Simulation summary

[HSE12] ordered Fe2Ga0.5Al2.5 (110) in P4/mmm, 4.1 Å film: calculated electronic band gap = 0.00 eV
[HSE06] BaCuCrTe3 (010) in P2_1/m, 4.2 Å film: magnetic moment per atom = 0.50 μ_B/atom
[PET-MAD-S 1.6 (machine-learned potential)] Ag4Sn in I4/m: E_form = 0.03 eV atom⁻¹
[PBEsol] Y4AgAl3, thin (110)-oriented layer, about 10 Å thick, with Ga for the outermost Al: D(E) averaged from about 0.2 eV below to about 0.2 eV above EF = 0.720 states/eV per atom